Computed values

Formula & Symmetry & System & Theory & Result & lab value \\
\hline
Al12Ta (001) & Im-3 & 7.7 Å film & PBE & N(E) within ~0.2 eV of E_F 0.404 states/eV per atom & - \\
Y2GeI2 & R-3m & neutral I self-interstitial (I_i), 35-atom cell & LDA & calculated gap between the highest occupied and lowest unoccupied levels 0.000 eV & - \\
wurtzite MgTe & - & - & PBE+D3(BJ) & calculated bandgap energy 2.49 eV & band gap 3.49 eV (β, wurtzite, direct) \\
Rb2SnF6 & P-3m1 & (10-10) surface, 5.4 Å film & LDA & ionization potential 7.21 eV & - \\